Calculated properties

Within r2SCAN+SOC, an As atom occupying a S lattice site (site 4 of 4) in Pb<sub>2</sub>SnS<sub>2</sub>Se [Pm] (substitution level 1/8) is found to have a substitution energy of 1.38 eV.
A Pd atom occupying a Si lattice site (next to 4 Hf and 4 Si) in HfSi<sub>2</sub> [C2/c] (substitution level 1/20) was studied in LAK (remark: doubtful: it includes the strain energy of another functional's geometry), where its substitution energy equals -0.43 eV.
Within HSE06+D3(BJ), Br substituting for S in Pt2SSeTe2 [P-3m1] (1 in 6) (remark: doubtful: it includes the strain energy of another functional's geometry) is found to have a substitution energy of 0.67 eV.
Within DFT-PBEsol, Li substituting for Au in Ta2AuAl [Immm] (1 in 9) is found to have a substitution energy of 1.79 eV.
A Nb atom occupying a Sn lattice site in TlHSnF<sub>6</sub> [P1] (substitution level 1/4) was studied in DFT (r2SCAN) (remark: doubtful: it includes the strain energy of another functional's geometry), where its substitution energy equals -2.79 eV.
Al substituting for Fe (next to 2 Fe and 10 Pt) in Fe3Pt5 [P2/m] (1 in 12) was studied in MACE-MPA-0 (machine-learned potential), where its substitution energy equals -1.74 eV.
Within DFT (r2SCAN), Sn substituting for Al (site 3 of 4) in Al4Hf2ZrC6 [R3m] (1 in 16) is found to have a substitution energy of 2.09 eV.
Within optB88-vdW, an As atom occupying a Ge lattice site in Ni<sub>5</sub>SnGe [P4/mmm] (substitution level 1/4) (remark: doubtful: it includes the strain energy of another functional's geometry) is found to have a substitution energy of -0.04 eV.
A P atom occupying a S lattice site (next to 2 Mo and 1 Zr) in Zr<sub>2</sub>WMoS<sub>8</sub> [Pmm2] (substitution level 1/16) was studied in r2SCAN+D3(BJ), where its substitution energy equals 1.53 eV.
Within DFT-PBEsol, an As atom occupying a Si lattice site (site 3 of 9) in ordered Sn<sub>0.25</sub>Si<sub>0.75</sub> [P3m1] (substitution level 1/27) is found to have a substitution energy of 0.02 eV.
A Mg atom occupying an In lattice site (next to 2 As and 2 P) in In<sub>3</sub>PAsSb [P-4m2] (substitution level 1/12) was studied in DFT (LDA), where its substitution energy equals -0.03 eV.
Within DFT (r2SCAN), Sc substituting for Zn (site 2 of 2) in 4H-ZnS [P63mc] (1 in 16) is found to have a substitution energy of -0.50 eV.
Within hybrid DFT (HSE06), an In atom occupying a Sn lattice site (next to 3 Ge and 1 Sn) in Sn<sub>3</sub>Ge<sub>5</sub>Si<sub>4</sub> [Cm] (substitution level 1/9) (remark: doubtful) is found to have a substitution energy of 0.56 eV.
A Hf atom occupying a W lattice site (site 2 of 2) in W<sub>2</sub>Mo<sub>7</sub>Pt<sub>3</sub> [Pm] (substitution level 1/4) was studied in hybrid DFT (HSE06), where its substitution energy equals -0.79 eV.
A Pt atom occupying a Ti lattice site (site 2 of 2) in gamma-Ti<sub>3</sub>O<sub>5</sub> (substitution level 1/12) was studied in DFT (LDA) (remark: doubtful: it includes the strain energy of another functional's geometry), where its substitution energy equals 6.17 eV.
A Li atom occupying a Nb lattice site in A15 Nb<sub>3</sub>Ir (substitution level 1/24) was studied in hybrid DFT (HSE06) (remark: doubtful), where its substitution energy equals 1.76 eV.
Within DFT-PBEsol, a Rh atom occupying a Pt lattice site (next to 4 Cu and 8 Pt) in Pt<sub>6</sub>CuSb [P4/mmm] (substitution level 1/24) is found to have a substitution energy of 0.26 eV.
A Ga atom occupying a Si lattice site (9-fold site) in LaPd<sub>6</sub>Si<sub>4</sub> [P-6m2] (substitution level 1/12) was studied in hybrid DFT (HSE06), where its substitution energy equals -0.17 eV.
A Sb atom occupying a Sn lattice site in Ni<sub>3</sub>Sn [P6<sub>3</sub>/mmc] (substitution level 1/6) was studied in DFT (r2SCAN), where its substitution energy equals 0.11 eV.
A Mg atom occupying a Mn lattice site in MnIr<sub>4</sub>Ga<sub>3</sub> [I4/mmm] (substitution level 1/4) was studied in DFT (r2SCAN), where its substitution energy equals -0.27 eV.
Within DFT-PBEsol, a Br atom occupying a S lattice site in Y<sub>6</sub>PtTe<sub>3</sub>S<sub>2</sub> [C2/m] (substitution level 1/8) is found to have a substitution energy of 1.74 eV.
Strontium replacing potassium (SrK) in Cd2KNaSb2 [P-3m1, No. 164] (1 in 4) was studied in optB88-vdW (remark: doubtful: it includes the strain energy of another functional's geometry), where its substitution energy equals -0.64 eV.
A Si atom occupying a Ge lattice site in Ti<sub>3</sub>Ir<sub>2</sub>Ge<sub>3</sub> [P-62m] (substitution level 1/9) was studied in MACE-MPA-0 (machine-learned potential), where its substitution energy equals -0.25 eV.
A Zn atom occupying an Al lattice site (site 2 of 3) in ScGa<sub>3</sub>Al<sub>3</sub>N<sub>7</sub> [Cm] (substitution level 1/9) was studied in r2SCAN+rVV10, where its substitution energy equals 4.61 eV.
A Zn atom occupying a Ga lattice site in GaI<sub>2</sub> [C2/m] (substitution level 1/8) was studied in optB88-vdW (remark: doubtful: it includes the strain energy of another functional's geometry), where its substitution energy equals 0.56 eV.
A Pd atom occupying an Ag lattice site in Au<sub>5</sub>Ag [Cmmm] (substitution level 1/6) was studied in MACE-MPA-0 (machine-learned potential), where its substitution energy equals -0.16 eV.
Zn substituting for In in InGa3P4 [Amm2] (1 in 4) was studied in hybrid DFT (HSE06), where its substitution energy equals 0.77 eV.
A Mg atom occupying an In lattice site (4-fold site) in In<sub>2</sub>CuAu<sub>3</sub>Sn<sub>3</sub> [P3m1] (substitution level 1/8) was studied in MACE-MPA-0 (machine-learned potential), where its substitution energy equals -0.68 eV.
Within DFT-PBEsol, a Hf atom occupying a Nb lattice site in TaNbMoP<sub>3</sub> [Amm2] (substitution level 1/5) is found to have a substitution energy of -0.24 eV.
Br substituting for S in AgCu2TiS4 [I-42m] (1 in 16) was studied in r2SCAN-L (remark: doubtful: it includes the strain energy of another functional's geometry), where its substitution energy equals -0.67 eV.
Within PET-MAD-S 1.6 (machine-learned potential), a Ta atom occupying an In lattice site in InTe [Fm-3m] (substitution level 1/16) is found to have a substitution energy of 1.02 eV.
Ti substituting for Hf (15-fold site) in Hf2Ni12P7 [P-6] (1 in 4) was studied in DFT-PBEsol, where its substitution energy equals 0.42 eV.